Calculated properties

crystal & system & functional & remark & result \\
\hline
gas-phase reaction Cu(mmp) → Cu + mmp & mmp: 1-methoxy-2-methyl-2-propoxo & ωB97M(2)//PBE0-D3(BJ) & not checked against measurements & BDE_298 292.1 kJ/mol \\
gas-phase reaction Ru(EtCp)(dmpd) → Ru(dmpd) + EtCp & dmpd: 2,4-dimethylpentadienyl & a collision-limit estimate on PBE0-D3(BJ) with Lindemann falloff & not checked against measurements & decadic logarithm of the maximum rate coefficient in s⁻¹ at 300 °C in 100 Pa of N2 -23.7 \\
the reaction SiBrCl* → SiCl* + Br* on Si-terminated NbSi2(10-12) & - & RPBE//rev-vdW-DF2 & the saddle has no imaginary mode on a rigid slab; the surface itself rearranges & E_a from the adsorbed reactant 0.24 eV \\
amorphous In-Ga-Zn oxide (In:Ga:Zn = 3:1:2) & In atom (with a share of the trapped electrons; neighbours O at 2.08, 2.16, 2.17 and 2.57 Å; nearest metal Zn at 3.14 Å; 3.02 Å from the defect) at interstitial H (charge -1; as a hydroxyl; nearest metals Zn at 2.5 Å, Ga at 2.9 Å, In at 2.9 Å, Ga at 2.9 Å and In at 3.0 Å) & r2SCAN meta-GGA & such values missed their lab check, which had only other elements; a learned potential made the glass; it may ionize in a larger cell; metals trap two of the electrons, and in HSE06 such forms are almost never as stable as charge +1 & C_Q (e²qQ/h) of ¹¹⁵In -193 MHz; EFG tensor asymmetry 0.45 \\